When a single Bi adatom at a close-packed step on the Nb(110) surface is calculated with PBEsol, the minimum Nb distance at the step's foot is 2.92 Å, the Bader net atomic charge at the bottom of the step is -0.57 e and the magnitude of the Hirshfeld spin moment at the step's foot is 0.00 μB.